compound	symmetry	system	method	result
chalcopyrite AgGaTe2	-	-	r2SCAN+rVV10	surface energy of the lowest termination of (001) 0.46 J/m²
AlB2-type ScB2	-	face: (0 0 1)	DFT (r2SCAN)	surface energy of the lowest termination of (001) 2.58 J/m²; work function of the lowest termination of (001) 4.01 eV
Zr19N20 (zirconium nitride)	R-3m	face: (0 0 1)	DFT (r2SCAN)	surface energy of the lowest termination of (001) 0.21 J/m²; work function of the lowest termination of (001) 6.64 eV
Ca2ScO3 (calcium scandium oxide)	I4/mmm	face: (0 0 1)	DFT (r2SCAN)	surface energy of the lowest termination of (001) 0.36 J/m²; work function of the lowest termination of (001) 3.32 eV